{"formula": "Br–Si(100)(2×1) with one Si–Br bond per dimer atom", "case": "O atom (in Cl2MoO2; bonded to Mo, and to Si of the surface) of reacted MoO2Cl2 (turned into BrCl2MoO2 (with Br from the slab, on Si)), adsorbed at an areal density of 0.85/nm²", "xc": "r²SCAN ΔSCF on r²SCAN+rVV10 geometries", "remark": "not checked against measurements; other products may be lower; less sure, as electrons probably drifted into a level that the hole pulls down", "EB(O 1s) − EB(O 1s, O bonded to Mo in MoO2Cl2 gas) [eV]": -2.12, "final-state relaxation contribution to the O 1s chemical shift from oxygen bonded to molybdenum in the free MoO2Cl2 molecule [eV]": -2.03}
{"formula": "amorphous In-Ga oxide (In:Ga = 3:1)", "case": "O atom (of a hydroxyl; neighbours In at 2.24 Å (which has 6 O), In at 2.40 Å (6 O), In at 2.47 Å (6 O); H at 0.977 Å; 0.98 Å from the defect) at interstitial H (charge +1; as a hydroxyl; nearest metals In at 2.4 Å, In at 2.6 Å, In at 2.6 Å, In at 2.8 Å and In at 2.9 Å)", "xc": "HSE06 ΔSCF on r²SCAN geometries", "remark": "a learned potential made the glass; without the cell's charged background, about 0.2 eV higher per unit of positive charge", "O 1s binding energy relative to the average for oxygen in the defect-free film [eV]": 1.29}
{"formula": "Si(001) with an overlayer of HfO2", "case": "O atom (bonded to 1 Si at 1.61 Å and 1 Hf at 1.98 Å with an angle of 155°; 3.2 Å from the defect's centre; 0.9 Å into the amorphous HfO2 from the interface) at a Si dangling bond (backed by three Si) (charge 0; spin moment 1 μB; 0.7 Å into the Si from the interface) in a stack", "xc": "HSE06 ΔSCF", "remark": "atoms' shifts narrowly missed their lab check; one small model of the interface; the mean of any spin-split line", "O 1s core-level shift (CLS) referenced to the same atom in the defect-free cell [eV]": -0.04}
{"formula": "nitrided SiO2 on Si0.75Ge0.25(110) pseudomorphically strained to Si", "case": "O atom (bonded to 2 Si at 1.61 to 1.64 Å with an angle of 159°; 3.1 Å from the defect's centre; 0.7 Å into the amorphous SiO2 from the interface) at a Si dangling bond (backed by two Si and one Ge) (charge 0; spin moment 1 μB; 0.7 Å into the Si0.75Ge0.25 from the interface) in a stack", "xc": "PBEsol ΔSCF on HSE06 geometries", "remark": "atoms' shifts narrowly missed their lab check; one small model of the interface; the mean of any spin-split line", "ΔBE(O 1s) vs. the interior mean of defect-free amorphous SiO2 [eV]": -0.96}
{"formula": "a-Al2O3/a-InGaZn4O7 stack", "case": "O atom (bonded to 2 Al at 1.79 to 1.80 Å and 1 Zn at 1.92 Å; bonded to the added Zn; 2.4 Å into the amorphous Al2O3 from the interface) at Zn on Al's site (charge -1; 2.1 Å into the amorphous Al2O3 from the interface) in a stack", "xc": "PBEsol ΔSCF on HSE06 geometries", "remark": "atoms' shifts narrowly missed their lab check; one small model of the interface", "ΔBE(O 1s) vs. the interior mean of defect-free amorphous Al2O3 [eV]": -0.17, "O 1s core-level shift in the initial-state approximation, relative to the average for atoms inside the amorphous Al2O3 in the absence of the defect [eV]": 0.17, "final-state shift ΔEFS(O 1s) vs. the mean line inside a-Al2O3 without the defect [eV]": -0.34}
{"formula": "amorphous Al2O3 on amorphous InGaZnO4", "case": "O atom (bonded to 1 Ga at 1.99 Å, 2 Zn at 2.03 to 2.04 Å and 1 Sn at 2.17 Å; bonded to the added Sn; 2.4 Å into the amorphous InGaZnO4 from the interface) at Sn on Ga's site with added H (charge +2; 2.0 Å into the amorphous InGaZnO4 from the interface) in a stack", "xc": "PBEsol ΔSCF on HSE06 geometries", "remark": "atoms' shifts narrowly missed their lab check; one small model of the interface; includes a wider rearrangement of the stack", "ΔBE(O 1s) vs. the interior mean of defect-free amorphous InGaZnO4 [eV]": 0.53, "O 1s core-level shift in the initial-state approximation, relative to the average for atoms inside the amorphous InGaZnO4 in the absence of the defect [eV]": 0.48, "final-state shift ΔEFS(O 1s) vs. the mean line inside a-InGaZnO4 without the defect [eV]": 0.05}
{"formula": "HfO2/SiO2 on strained Si0.75Ge0.25(001) lattice-matched in plane to Si", "case": "O atom (bonded to 2 Si at 1.61 to 1.63 Å with an angle of 149°; 2.2 Å from the defect's centre; at the Si0.75Ge0.25/SiO2 interface at the channel's lower face) at a Si dangling bond (backed by two Ge and one O) with added Br (charge 0; 0.6 Å into the amorphous SiO2 from the Si0.75Ge0.25/SiO2 interface at the channel's lower face) in a stack", "xc": "HSE06 ΔSCF", "remark": "atoms' shifts narrowly missed their lab check; one small model of the interface; the alloy is an ordered stand-in", "O 1s core-level shift (CLS) referenced to the same atom in the defect-free cell [eV]": 0.06}
{"formula": "Al2O3 on arsenic-terminated (001) In0.5Ga0.5As", "case": "O atom (bonded to 3 Al at 1.80 to 1.84 Å; 3.0 Å from the defect's centre; 1.8 Å into the amorphous Al2O3 from the interface) at an As dangling bond (backed by one Al, one Ga and one In) with O in place of the As (charge 0; 0.7 Å into the In0.5Ga0.5As from the interface) in a stack", "xc": "r²SCAN ΔSCF on HSE06 geometries", "remark": "atoms' shifts narrowly missed their lab check; one small model of the interface; the alloy is an ordered stand-in", "ΔBE(O 1s) vs. the interior mean of defect-free amorphous Al2O3 [eV]": -0.40}
{"formula": "amorphous gallium-zinc oxide (1:1 Ga:Zn)", "case": "O atom (neighbours Ga at 1.94 Å (which has 4 O), Zn at 2.01 Å (4 O), Zn at 2.04 Å (4 O), Ga at 2.14 Å (4 O); 2.61 Å from the defect) at an O vacancy (charge 0; the missing O was bonded to 3 Ga; nearest metals Ga at 1.6 Å, Ga at 1.7 Å, Ga at 2.4 Å, Zn at 3.0 Å and Zn at 3.4 Å)", "xc": "r²SCAN ΔSCF", "remark": "not checked against measurements; a learned potential made the glass", "O 1s binding energy relative to the average for oxygen in the defect-free film [eV]": 0.43}
{"formula": "HfO2(001) (monoclinic, aminated, 3.8 bridging NH2 + 3.8 bridging OH per nm²)", "case": "O atom (bonded to C, and to Hf of the surface; accepting an H bond from O) of intact adsorbed hexafluoroacetylacetone (enol), adsorbed at an areal density of 0.95/nm²", "xc": "PBEsol ΔSCF on r²SCAN+rVV10 geometries", "remark": "not checked against measurements; the surface is metastable, as it has a lower form; at best metastable, as a reacted form is lower; a bond of the surface opens", "O 1s XPS binding-energy shift relative to O bonded to C in gaseous 1,1,1,5,5,5-hexafluoro-2,4-pentanedione [eV]": -3.44}
{"formula": "a-SiO2/a-InGaZnO4 stack", "case": "O atom (bonded to 2 Zn at 1.94 to 2.06 Å, 1 Ga at 1.97 Å and 1 In at 2.14 Å; 2.8 Å from the defect's centre; 3.4 Å into the amorphous InGaZnO4 from the interface) at an O vacancy with added N (charge -1; 0.9 Å into the amorphous InGaZnO4 from the interface) in a stack", "xc": "HSE06 ΔSCF", "remark": "atoms' shifts narrowly missed their lab check; one small model of the interface", "O 1s core-level shift (CLS) referenced to the same atom in the defect-free cell [eV]": -0.59}
{"formula": "amorphous HfO2 on amorphous SiO2", "case": "O atom (bonded to 3 Hf at 2.01 to 2.07 Å; 2.1 Å from the defect's centre; 3.0 Å into the amorphous HfO2 from the interface) at interstitial H (charge -1; 2.9 Å into the amorphous HfO2 from the interface) in a stack", "xc": "PBEsol ΔSCF on HSE06 geometries", "remark": "atoms' shifts narrowly missed their lab check; one small model of the interface; includes a wider rearrangement of the stack", "ΔBE(O 1s) vs. the interior mean of defect-free amorphous HfO2 [eV]": -0.49, "O 1s core-level shift in the initial-state approximation, relative to the average for atoms inside the amorphous HfO2 in the absence of the defect [eV]": -0.57, "final-state shift ΔEFS(O 1s) vs. the mean line inside a-HfO2 without the defect [eV]": 0.08}